Simulation summary

1. P63/mmc MnSb(10-10) on P63/mcm Hf5Ge3(10-10): r²SCAN+rVV10 work of interfacial separation 2.49 J/m^2, shortest nearest-neighbour distance across the interface 2.76 Å, contact potential difference 1.04 eV
2. TaSi$_2$(10$\bar{1}$1) with a Pt$_3$Sn(111) overlayer: r²SCAN+rVV10 (remark: this method failed its lab check) work of separation (WoS) 3.51 J/m^2, work of adhesion (capped at twice the metal surface energy) 3.42 J/m^2, contact angle 0 °
3. F-43m GaP(110) on F-43m NbRuSb(110): r²SCAN+rVV10 work of interfacial separation 1.88 J/m^2, shortest nearest-neighbour distance across the interface 2.38 Å, interface dipole barrier 0.90 eV
4. film of fluorite CaF$_2$(111) on rhombohedral Sb$_2$Te$_3$(0001): r²SCAN+rVV10 work of interfacial separation 0.21 J/m^2, shortest nearest-neighbour distance across the interface 3.25 Å, interface dipole barrier -0.16 eV
5. film of cubic YPd$_3$(110) on c-BN(110): r²SCAN+rVV10 (remark: this method failed a lab check: work of separation) work of interfacial separation 1.55 J/m^2
6. film of TaN(10$\bar{1}$0) (P$\bar{6}$m2) on hexagonal MoTe$_2$(0001): r²SCAN+rVV10 (remark: this method failed a lab check: work of separation) work of interfacial separation 0.51 J/m^2
7. film of tetragonal AlInAs$_2$(100) [zincblende (110)] on tetragonal ZnSnAs$_2$(110): r²SCAN+rVV10 work of separation (WoS) 1.71 J/m^2, smallest atom-to-atom distance between the two slabs 2.43 Å, interface dipole potential step 0.00 eV
8. film of tetragonal Sr$_2$Nb$_5$O$_9$(001) on zircon-type HfSiO$_4$(110): r²SCAN+rVV10 (remark: this method failed a lab check: work of separation) work of interfacial separation 0.78 J/m^2
9. film of orthorhombic InGaN$_2$(010) [wurtzite (10-10)] on M'-GdTaO$_4$(001): r²SCAN+rVV10 work of interfacial separation 1.50 J/m^2, shortest nearest-neighbour distance across the interface 2.14 Å, interface dipole barrier -0.14 eV
10. film of cubic SiC$_2$N$_4$(110) on rhombohedral RbIO$_3$(11$\bar{2}$0): r²SCAN+rVV10 work of interfacial separation 0.27 J/m^2, shortest nearest-neighbour distance across the interface 1.66 Å, interface dipole barrier 0.82 eV
11. RuO$_2$(100) with a Pd(001) overlayer: r²SCAN+rVV10 work of separation (WoS) 1.94 J/m^2, work of adhesion (capped at twice the metal surface energy) 1.94 J/m^2, contact angle 94 °, equilibrium interface separation d$_{eq}$ 1.52 Å
12. film of tetragonal Y$_2$BiO$_2$(001) on tetragonal AgAuF$_4$(100): r²SCAN+rVV10 (remark: this method failed a lab check: work of separation) work of interfacial separation 5.49 J/m^2